Computed values

amorphous In2O3, In atom (bonded to 5 O at 2.06 to 2.36 Å), defect-free, quenched sample 6 by r²SCAN (remark: such values missed their lab check, which had only other elements; a learned potential made the glass) => ¹¹⁵In C_Q -302 MHz, quadrupole asymmetry parameter η 0.30
amorphous In-Ga-O with In:Ga = 2:1, In atom (bonded to 5 O at 2.12 to 2.25 Å), sample 3, generated by quenching, no defect introduced by HSE06 on r²SCAN geometries (remark: such values missed their lab check, which had only other elements; a learned potential made the glass; the sign means little, as η is near 1) => ¹¹⁵In C_Q -170 MHz
amorphous In-Ga-Zn oxide (In:Ga:Zn = 2:3:1), In atom (bonded to 5 O at 2.07 to 2.24 Å), defect-free, quenched sample 4 by HSE06 on r²SCAN geometries (remark: such values missed their lab check, which had only other elements; a learned potential made the glass) => ¹¹⁵In C_Q 343 MHz
amorphous In-Zn-O with In:Zn = 2:1, In atom (bonded to 6 O at 2.12 to 2.28 Å), sample 7, generated by quenching, no defect introduced by HSE06 on r²SCAN geometries (remark: such values missed their lab check, which had only other elements; a learned potential made the glass) => ¹¹⁵In C_Q -177 MHz
amorphous In-Zn-O with In:Zn = 1:2, In atom (bonded to 6 O; 2.71 Å from the defect) at interstitial H (charge +1; as a hydroxyl; nearest metals In at 2.5 Å, In at 2.5 Å, In at 2.6 Å, In at 2.7 Å and In at 3.5 Å) by r²SCAN (remark: such values missed their lab check, which had only other elements; a learned potential made the glass; includes a lasting rearrangement of the glass; the sign means little, as η is near 1) => ¹¹⁵In C_Q 150 MHz, quadrupole asymmetry parameter η 0.96
amorphous In-Ga-Zn-O (In:Ga:Zn = 10:1:1), In atom (bonded to 6 O; 2.69 Å from the defect) at an O vacancy (charge +2; the missing O was bonded to 4 In; nearest metals In at 2.2 Å, In at 2.4 Å, In at 2.7 Å, In at 2.8 Å and In at 3.5 Å) by HSE06 on r²SCAN geometries (remark: such values missed their lab check, which had only other elements; a learned potential made the glass) => ¹¹⁵In C_Q -139 MHz
amorphous In-Ga-Zn-O (In:Ga:Zn = 3:2:1), In atom (bonded to 5 O; 3.83 Å from the defect) at an O vacancy (charge 0; the missing O was bonded to 1 In, 2 Ga and 1 Zn; nearest metals In at 1.6 Å, Ga at 1.6 Å, Ga at 2.7 Å, Zn at 3.1 Å and Ga at 3.2 Å) by r²SCAN (remark: such values missed their lab check, which had only other elements; a learned potential made the glass; the structure isn't a minimum in HSE06) => ¹¹⁵In C_Q -226 MHz, quadrupole asymmetry parameter η 0.53
amorphous In-Ga-Zn-O (In:Ga:Zn = 3:1:1), In atom (with a share of the trapped electrons; neighbours O at 2.03, 2.10 and 2.21 Å; nearest metal In at 2.71 Å; 3.85 Å from the defect) at interstitial H (charge -1; as a hydroxyl; nearest metals Zn at 2.4 Å, Zn at 2.7 Å, In at 2.7 Å, In at 2.9 Å and In at 2.9 Å) by LAK on r²SCAN geometries (remark: such values missed their lab check, which had only other elements; a learned potential made the glass; metals trap two of the electrons, and in HSE06 such forms are almost never as stable as charge +1; includes a lasting rearrangement of the glass) => ¹¹⁵In C_Q 277 MHz, quadrupole asymmetry parameter η 0.77
amorphous In-Zn-O with In:Zn = 5:1, In atom (bonded to 5 O; to 6 O without the defect; 3.76 Å from the defect) at an O vacancy (charge +2; the missing O was bonded to 2 In and 1 Zn; nearest metals Zn at 2.1 Å, In at 2.5 Å, In at 2.5 Å, Zn at 2.6 Å and In at 3.4 Å) by r²SCAN (remark: such values missed their lab check, which had only other elements; a learned potential made the glass) => ¹¹⁵In C_Q 242 MHz, quadrupole asymmetry parameter η 0.19
amorphous In-Ga-O with In:Ga = 3:1, In atom (bonded to 5 O; 3.58 Å from the defect) at interstitial H (charge +1; as a hydroxyl; nearest metals Ga at 2.5 Å, In at 2.5 Å, Ga at 2.7 Å, In at 2.7 Å and Ga at 3.0 Å) by LAK on r²SCAN geometries (remark: such values missed their lab check, which had only other elements; a learned potential made the glass; includes a lasting rearrangement of the glass) => ¹¹⁵In C_Q 275 MHz
amorphous In-Ga-Zn-O (In:Ga:Zn = 4:1:1), In atom (bonded to 6 O; 2.67 Å from the defect) at two interstitial H from a split H2 (charge 0; as one H on metal and a hydroxyl; the metals nearest to either H are In at 1.8 Å, In at 2.6 Å, In at 2.6 Å, In at 2.6 Å and In at 2.7 Å) by r²SCAN (remark: such values missed their lab check, which had only other elements; a learned potential made the glass) => ¹¹⁵In C_Q -165 MHz, quadrupole asymmetry parameter η 0.71
amorphous In-Ga-Zn oxide (In:Ga:Zn = 5:1:3), In atom (bonded to 6 O; 2.49 Å from the defect) at interstitial H (charge +1; as a hydroxyl; nearest metals In at 2.5 Å, In at 2.6 Å, Zn at 2.6 Å, In at 2.7 Å and Zn at 2.7 Å) by HSE06 on r²SCAN geometries (remark: such values missed their lab check, which had only other elements; a learned potential made the glass) => ¹¹⁵In C_Q 214 MHz
amorphous In-Zn-O with In:Zn = 1:1, In atom (bonded to 6 O; 3.75 Å from the defect) at an O vacancy holding two H (charge 0; as two H on metals; the missing O was bonded to 2 In and 2 Zn; nearest metals Zn at 2.0 Å, In at 2.1 Å, Zn at 2.5 Å, In at 2.7 Å and In at 3.4 Å) by r²SCAN (remark: such values missed their lab check, which had only other elements; a learned potential made the glass; the structure isn't a minimum in HSE06) => ¹¹⁵In C_Q 147 MHz, quadrupole asymmetry parameter η 0.88
amorphous In-Ga-Zn-O (In:Ga:Zn = 2:1:3), In atom (bonded to 5 O and 1 H; to 5 O without the defect; 1.88 Å from the defect) at interstitial H (charge -1; as H on metal; nearest metals Zn at 1.9 Å, In at 1.9 Å, Zn at 2.1 Å, Zn at 2.2 Å and In at 3.4 Å) by r²SCAN (remark: such values missed their lab check, which had only other elements; a learned potential made the glass; usually not the lowest form at this charge; includes a lasting rearrangement of the glass) => ¹¹⁵In C_Q 234 MHz, quadrupole asymmetry parameter η 0.66
amorphous In-Ga-O with In:Ga = 1:1, In atom (bonded to 5 O at 2.09 to 2.18 Å), sample 6, generated by quenching, no defect introduced by HSE06 on r²SCAN geometries (remark: such values missed their lab check, which had only other elements; a learned potential made the glass) => ¹¹⁵In C_Q -126 MHz